When Pd on Y's site in YAG (Y3Al5O12) (space group Ia-3d) is calculated with r2SCAN (remark: this charge state isn't settled), the minimum Pd–O interatomic distance in charge state +1 is 2.01 angstrom, the off-center displacement of Pd (charge state +1) is 0.57 angstrom, the minimum Pd–O interatomic distance in charge state -1 is 2.23 angstrom and the off-center displacement of Pd (charge state -1) is 0.41 angstrom.
We ran r2SCAN on Pd replacing W in WO3 (space group No. 14) and found that its minimum Pd–O interatomic distance in charge state -3 is 1.95 angstrom and its off-center displacement of Pd (charge state -3) is 0.21 angstrom.